Calculated properties

1. wurtzite GaN [P63mc], F on N's site next to Mn on Ga's site, charge +1, spin 5/2, about Cs symmetry, nucleus: Ga with 4 N at 1.92 to 1.96 Å, 3.12 Å from the atom with the most spin, mean of 2 alike: HSE06 (remark: the isotropic part lacks core polarization) isotropic hf interaction constant a of ⁶⁹Ga 7.63 MHz, b(⁶⁹Ga) (axial hf term, A∥ = a + 2b) 0.66 MHz
2. beta-Ga2O3 [C2/m], Ca on Ga's site next to a vacancy of O, charge 0, spin 1/2, on the O site with 3 Ga at a mean 1.91 Å and the Ga site with 6 O at a mean 2.00 Å, about C1 symmetry, nucleus: Ga with 3 O at 1.83 to 1.86 Å, with the most spin: HSE06 (remark: this charge is never the stable one; the isotropic part lacks core polarization) isotropic hf interaction constant a of ⁶⁹Ga 2253 MHz, b(⁶⁹Ga) (axial hf term, A∥ = a + 2b) 82.2 MHz